Calculated properties

| formula | space group | theory | width of the photon-energy range with hyperbolic dispersion [eV] | average interband contribution to Im(ε) in the 800–2500 nm range |
|---|---|---|---|---|
| PtSbSe | P3m1 | r2SCAN meta-GGA | 0.00 | 23 |
| AcAg₄Cd₂ | I4/mmm | r2SCAN meta-GGA | 0.00 | 38 |
| ScMgZn2 | P63/mmc | r2SCAN meta-GGA | 0.00 | 30 |
| SrNi₄Ga₆ | P-6m2 | r2SCAN meta-GGA | 0.00 | 50 |